When cubic RbSm3F10 (Fm-3m, cubic) is calculated with HSE06 (remark: 4f levels left out), the calculated bandgap is 9.00 eV. We ran r²SCAN on the (111) surface of cubic Nb2Ru6B (Fm-3m, cubic) and found that its surface energy σ is 2.85 J/m2. We ran DD-r²SCANH with spin-orbit coupling on monoclinic Sr2SiS4 (P21/m, monoclinic) and found that its DD-r2SCANH minimum direct gap minus fundamental gap is 0.16 eV. When trigonal LiScSeS (P3m1, trigonal) is calculated with r²SCAN, the cell volume per atom is 21.0 Å³ per atom.